Computed values

At the r2SCAN ΔSCF on r2SCAN+rVV10 geometries level, an O atom (in C9H21O3Ti; bonded to C and Ti; one of 2 alike) of the adsorbed product of the step O-H* + Ti(OiPr)4 → O-Ti(OiPr)3* + iPrOH on hydroxylated m-HfO$_2$(-111) with 2.3 terminal OH, 2.3 bridging OH and 2.3 H$_2$O per nm² (adsorbate coverage of 0.76 per nm²) (remark: its lab check passed, but had no case like this; the product may have lower forms) shows a core-level O 1s binding energy (from the vacuum level of the adsorbate-free surface, calibrated to one measured line) of 535.75 eV, a core-level O 1s binding-energy shift (relative to the substrate's own line) of 1.01 eV, an initial-state part of the O 1s shift (relative to the substrate's own line) of 0.69 eV and a final-state (screening) part of the O 1s shift (relative to the substrate's own line) of 0.32 eV.

According to PBEsol ΔSCF on r2SCAN+rVV10 geometries, a surface O atom (bonded to 3 Zn, and to Zr of the adsorbate; 0.1 Å below the adsorbate-free surface's top heavy atom) beside the adsorbed product of the step Zr(NMe2)4 → Zr(NMe2)3* + NMe2* on bare (10-10) facet of hexagonal wurtzite ZnO (adsorbate coverage of 0.75 per nm²) (remark: its lab check passed, but had no case like this; the product may have lower forms) has a core-level O 1s binding energy (from the vacuum level of the adsorbate-free surface, calibrated to one measured line) of 535.57 eV and a core-level O 1s binding-energy shift (relative to the substrate's own line) of -0.05 eV.